Simulation summary

ZrTiGe2Si2 in #22 by MACE-MPA-0 (machine-learned potential) → average volume per atom 16.1 A^3/atom
WReSe4 in #187 by r2SCAN meta-GGA (remark: doubtful: it includes the strain energy of another functional's geometry) → formation energy -0.34 eV atom⁻¹
MnZnSe2 in #8 by DFT (PBEsol) → average nearest-neighbor distance at the 4-coordinate Se site 2.458 Å
BaGa2ZrO6 in #123 by PBE0@PBE → calculated Eg 4.14 eV